DFT results

r2SCAN+rVV10 predicts that a neutral Al atom on C's site in H-passivated diamond(111) (A = 0.88 nm² per surface cell) has a Bader charge of the Al atom (in the top atomic layer) of 2.37 e, a Bader charge of the Al atom (in the second atomic layer) of 2.40 e, a Bader charge of the Al atom (in the third atomic layer) of 2.41 e, a Bader charge of the Al atom (in the fourth atomic layer) of 2.41 e, a Bader charge of the Al atom (in the eighth atomic layer) of 2.41 e and a Bader charge of the Al atom (in the top atomic layer, without that site's H) of 2.27 e.